Simulation summary

| Formula | Symmetry | System | Method | Remark | Result |
|---|---|---|---|---|---|
| mazorite (Ba3O8P2) | - | As on the P site, 1 in 8 | r2SCAN+D4 | - | calculated widest gap near the Fermi level 5.894 eV; calculated gap between filled and empty levels 5.894 eV |
| F2NiPt | R-3m | (11-20)-oriented surface, 7.0 Å film | PBEsol+SOC | doubtful | work function 5.13 eV |